gaseous FeCp(OH), name: (cyclopentadienyl)(hydroxo)iron by binary-encounter-Bethe (BEB) theory on Hartree-Fock orbitals with an ωB97M-V threshold (remark: not checked against measurements; its ionization threshold is unsure; Hartree-Fock's electronic state may differ from DFT's) => electron-impact ionization rate coefficient (Maxwellian electrons, kT = 2 eV) 6.1e-16 m³/s, electron-impact ionization rate coefficient (Maxwellian electrons, kT = 3 eV) 3.9e-15 m³/s, electron-impact ionization rate coefficient (Maxwellian electrons, kT = 5 eV) 2.1e-14 m³/s, electron-impact ionization rate coefficient (Maxwellian electrons, kT = 10 eV) 1e-13 m³/s
gaseous Ge(SiH3), name: (silyl)germanium by binary-encounter-Bethe (BEB) theory on Hartree-Fock orbitals with an ωB97M-V threshold (remark: not checked against measurements) => electron-impact ionization rate coefficient (Maxwellian electrons, kT = 2 eV) 9.4e-16 m³/s, electron-impact ionization rate coefficient (Maxwellian electrons, kT = 3 eV) 5.1e-15 m³/s, electron-impact ionization rate coefficient (Maxwellian electrons, kT = 5 eV) 2.3e-14 m³/s, electron-impact ionization rate coefficient (Maxwellian electrons, kT = 10 eV) 9e-14 m³/s
gaseous InMe2(iBu), name: isobutyldimethylindium by binary-encounter-Bethe (BEB) theory on Hartree-Fock orbitals with an ωB97M-V threshold (remark: not checked against measurements) => electron-impact ionization rate coefficient (Maxwellian electrons, kT = 2 eV) 5.7e-16 m³/s, electron-impact ionization rate coefficient (Maxwellian electrons, kT = 3 eV) 4.3e-15 m³/s, electron-impact ionization rate coefficient (Maxwellian electrons, kT = 5 eV) 2.7e-14 m³/s, electron-impact ionization rate coefficient (Maxwellian electrons, kT = 10 eV) 1.4e-13 m³/s
gaseous WCl5(AsH3), name: (arsine)pentachlorotungsten by binary-encounter-Bethe (BEB) theory on Hartree-Fock orbitals with an ωB97M-V threshold (remark: not checked against measurements; its ionization threshold is unsure; Hartree-Fock's electronic state may differ from DFT's) => electron-impact ionization rate coefficient (Maxwellian electrons, kT = 2 eV) 4.3e-16 m³/s, electron-impact ionization rate coefficient (Maxwellian electrons, kT = 3 eV) 4e-15 m³/s, electron-impact ionization rate coefficient (Maxwellian electrons, kT = 5 eV) 2.9e-14 m³/s, electron-impact ionization rate coefficient (Maxwellian electrons, kT = 10 eV) 1.6e-13 m³/s